Simulation summary

r2SCAN with HSE06 band edges run on tetragonal TiBaO3, Hf at the Ba position (remark: further charges may be stable; By its imaginary polar vibration the perfect crystal would distort at 0 K, and these numbers are for the undistorted form) finished: (2+/+) level relative to the valence band maximum = 3.31 eV, (+/0) level relative to the valence band maximum = 3.31 eV